Q: What does transition-state theory on rev-vdW-DF2//r²SCAN+rVV10 give for the reaction Mo(CO)6 → MoC6O6* (in which the surface's O-H bond parts) on OH-terminated monoclinic HfO₂(1̄11) (2.3 terminal and 2.3 bridging OH nm⁻²) (1.31 nm² cell, gas at 10 Pa) (remark: this method missed its lab check on sticking probabilities; the product can fall back, so it assumes a further step that takes 1 s)?
A: The log10 of the net rate per site in s⁻¹ at 150 °C, ignoring competing reactions is -7.5, the log10 of the net rate per site in s⁻¹ at 250 °C, ignoring competing reactions is -9.0, the log10 of the net rate per site in s⁻¹ at 350 °C, ignoring competing reactions is -9.9 and the log10 of the net rate per site in s⁻¹ at 450 °C, ignoring competing reactions is -10.6.

Task: estimate the transition-state theory on r²SCAN+rVV10 result for the reaction HfCl4 → HfCl3* + Cl* at a full inhibitor layer of butylsilane (bound by SiH3(nBu) → SiC4H11* + ½ H2; 4.7 per nm²) on W(110) (clean surface) (1.48 nm² cell, gas at 10 Pa) (remark: not checked against measurements; from a constrained structure, not a true saddle; other bonds change too; the product can fall back, so it assumes a further step that takes 1 s; the top may be a constrained point on the way into the layer; with estimated vibrations).
Answer: log10 of the net rate per site in s⁻¹ at 150 °C, ignoring competing reactions -16.8, log10 of the net rate per site in s⁻¹ at 250 °C, ignoring competing reactions -16.2 and log10 of the net rate per site in s⁻¹ at 350 °C, ignoring competing reactions -15.8

Q: What does transition-state theory on HSE06-D3(BJ)//r²SCAN+rVV10 give for the reaction Ru(acac)3 → Ru(acac)2* + acac* (Ru(acac)3 = tris(acetylacetonato)ruthenium) on a-Al₂O₃ with a surface OH coverage of 7.2 per nm² (2.22 nm² cell, gas at 10 Pa) (remark: r2SCAN+rVV10 missed its lab check on sticking probabilities; a lower, reacted state exists; one patch of a glass that a learned potential made; the product can fall back, so it assumes a further step that takes 1 s; the slab has a lower form; with estimated vibrations)?
A: The log10 of the net rate per site in s⁻¹ at 150 °C, ignoring competing reactions is -15.1, the log10 of the net rate per site in s⁻¹ at 250 °C, ignoring competing reactions is -14.2, the log10 of the net rate per site in s⁻¹ at 350 °C, ignoring competing reactions is -14.8 and the log10 of the net rate per site in s⁻¹ at 450 °C, ignoring competing reactions is -15.2.

Q: What does transition-state theory on optB88-vdW//r²SCAN+rVV10 give for the reaction [C6H6N]* + Ru(tmm)(CO)3 → [C6H6N]Ru(tmm)(CO)2* + CO (Ru(tmm)(CO)3 = tricarbonyl(trimethylenemethane)ruthenium) at a full inhibitor layer of aniline (bound by aniline → C6H6N* + H*; 3.6 per nm²), less one molecule per cell, on pristine Si–Co–Si trilayer-terminated CoSi₂(111) (1.10 nm² cell, gas at 10 Pa) (remark: not checked against measurements; a lower path may exist; from a constrained structure, not a true saddle; with estimated vibrations)?
A: The log10 of the net rate per site in s⁻¹ at 150 °C, ignoring competing reactions is -19.8, the log10 of the net rate per site in s⁻¹ at 250 °C, ignoring competing reactions is -16.6 and the log10 of the net rate per site in s⁻¹ at 350 °C, ignoring competing reactions is -14.4.

Task: estimate the transition-state theory on optB88-vdW//r²SCAN+rVV10 result for the reaction Hf(NMe2)4 → C8H23HfN4* + H* (by C-H scission; Hf(NMe2)4 = tetrakis(dimethylamido)hafnium) at a full inhibitor layer of (dimethylamino)trimethylsilane (bound by SiMe3(NMe2) → SiC3H9* + C2H6N*; 1.3 per nm²) on bare (001) face of TiSi₂ in the C54 structure (Strukturbericht notation) (1.57 nm² cell, gas at 10 Pa) (remark: not checked against measurements; assumes that the H is carried off; the slab has a lower form; with estimated vibrations).
Answer: log10 of the net rate per site in s⁻¹ at 150 °C, ignoring competing reactions -8.3, log10 of the net rate per site in s⁻¹ at 250 °C, ignoring competing reactions -8.1 and log10 of the net rate per site in s⁻¹ at 350 °C, ignoring competing reactions -7.9

Task: estimate the transition-state theory on rev-vdW-DF2//r²SCAN+rVV10 result for the reaction O-H* + HfCl4 → O-HfCl3* + HCl at a full inhibitor layer of butylphosphonic acid (bound by BuPO3H2 + OH* → PC4H10O3* + H2O; 1.4 per nm²) on amorphous WO₃ with 4.1 × 10¹⁴ OH/cm² (model of W native oxide) (1.46 nm² cell, gas at 10 Pa) (remark: not checked against measurements; one patch of a glass that a learned potential made; with estimated vibrations).
Answer: log10 of the net rate per site in s⁻¹ at 150 °C, ignoring competing reactions 1.6, log10 of the net rate per site in s⁻¹ at 250 °C, ignoring competing reactions 1.2 and log10 of the net rate per site in s⁻¹ at 350 °C, ignoring competing reactions 1.0

Q: What does transition-state theory on r²SCAN+rVV10 give for the reaction MoF6 → MoF5* + F* at a full inhibitor layer of acetylacetone (enol) (bound by Hacac → C5H7O2* + ½ H2; 3.3 per nm²) on bare Mo(110) (1.54 nm² cell, gas at 10 Pa) (remark: not checked against measurements; a product has no bond to the surface, and might desorb; each molecule is taken to wait as the bound ion; the adsorbed precursor is ionized, so this holds only at about one per cell; the product can fall back, so it assumes a further step that takes 1 s; with estimated vibrations)?
A: The log10 of the net rate per site in s⁻¹ at 250 °C, ignoring competing reactions is -3.3, the log10 of the net rate per site in s⁻¹ at 400 °C, ignoring competing reactions is -0.7 and the log10 of the net rate per site in s⁻¹ at 550 °C, ignoring competing reactions is -2.3.

Q: What does transition-state theory on rev-vdW-DF2//r²SCAN+rVV10 give for the reaction MoO2Cl2 → MoO2Cl* + Cl* at a full inhibitor layer of aniline (bound by aniline + OH* → C6H6N* + H2O; 3.6 per nm²) on wurtzite CoO(0001) with 5.7 bridging OH per nm² (a model of native cobalt oxide) (1.40 nm² cell, gas at 10 Pa) (remark: not checked against measurements; a higher saddle may lie on the way; from a constrained structure, not a true saddle; the product can fall back, so it assumes a further step that takes 1 s; this method nearly closes the oxide's gap; with estimated vibrations)?
A: The log10 of the net rate per site in s⁻¹ at 250 °C, ignoring competing reactions is -1.8, the log10 of the net rate per site in s⁻¹ at 400 °C, ignoring competing reactions is -1.5 and the log10 of the net rate per site in s⁻¹ at 550 °C, ignoring competing reactions is -3.3.

Q: What does transition-state theory on HSE06-D3(BJ)//r²SCAN+rVV10 give for the reaction Hf(NMe2)4 → Hf(NMe2)3* + NMe2* (Hf(NMe2)4 = tetrakis(dimethylamido)hafnium) at a full inhibitor layer of butanethiol (bound by BuSH + OH* → C4H9S* + H2O; 5.5 per nm²) on hydroxylated (0001) surface of wurtzite ZnO with 5.6 bridging OH groups per nm² (1.44 nm² cell, gas at 10 Pa) (remark: not checked against measurements; from a constrained structure, not a true saddle; the final products' energy is unknown; the polar slab has an unscreened field; with estimated vibrations)?
A: The log10 of the net rate per site in s⁻¹ at 150 °C, ignoring competing reactions is -120.8, the log10 of the net rate per site in s⁻¹ at 250 °C, ignoring competing reactions is -99.2 and the log10 of the net rate per site in s⁻¹ at 350 °C, ignoring competing reactions is -84.5.

Task: estimate the transition-state theory on optB88-vdW//r²SCAN+rVV10 result for the reaction O-H* + MoO2(acac)2 → O-MoO2(acac)* + Hacac (MoO2(acac)2 = bis(acetylacetonato)dioxomolybdenum) on TiN(111) with θ(O) = 1 at the next N sites and θ(H) = 1/3 on top of the O (1.62 nm² cell, gas at 10 Pa) (remark: r2SCAN+rVV10 missed its lab check on sticking probabilities; a structure isn't fully relaxed; includes a rearrangement of the surface; other bonds change too; the path was followed in a higher electronic state).
Answer: log10 of the net rate per site in s⁻¹ at 150 °C, ignoring competing reactions -5.6, log10 of the net rate per site in s⁻¹ at 250 °C, ignoring competing reactions -2.2, log10 of the net rate per site in s⁻¹ at 350 °C, ignoring competing reactions -2.1 and log10 of the net rate per site in s⁻¹ at 450 °C, ignoring competing reactions -2.3

Task: estimate the transition-state theory on optB88-vdW//r²SCAN+rVV10 result for the reaction CoCp2 → Co(C5H5)* + C5H5* (CoCp2 = bis(cyclopentadienyl)cobalt) at a full inhibitor layer of acetic acid (bound by AcOH → C2H3O2* + ½ H2; 6.8 per nm²), less one molecule per cell, on bare Co(0001) (1.47 nm² cell, gas at 10 Pa) (remark: not checked against measurements; a structure isn't fully relaxed; from a constrained structure, not a true saddle; its electronic state is in doubt; the final products' energy is unknown; the inhibitors move aside, over an unknown barrier; with estimated vibrations).
Answer: log10 of the net rate per site in s⁻¹ at 150 °C, ignoring competing reactions -41.9, log10 of the net rate per site in s⁻¹ at 250 °C, ignoring competing reactions -34.2 and log10 of the net rate per site in s⁻¹ at 350 °C, ignoring competing reactions -28.9

Task: estimate the transition-state theory on HSE06-D3(BJ)//r²SCAN+rVV10 result for the reaction WF5* + H2 → WHF4* + HF on a-Si₃N₄ (4.3 NH₂/nm², 4.3 NH/nm²) after the reaction N-H* + WF₆ → N-WF₅* + HF (1.16 nm² cell, gas at 10 Pa) (remark: not checked against measurements; its edge-sharing tetrahedra may be unusually reactive; one patch of a glass that a learned potential made; the precursor's own reaction is doubtful; the slab has a lower form).
Answer: log10 of the net rate per site in s⁻¹ at 150 °C, ignoring competing reactions -10.0, log10 of the net rate per site in s⁻¹ at 250 °C, ignoring competing reactions -7.1, log10 of the net rate per site in s⁻¹ at 350 °C, ignoring competing reactions -5.1 and log10 of the net rate per site in s⁻¹ at 450 °C, ignoring competing reactions -3.7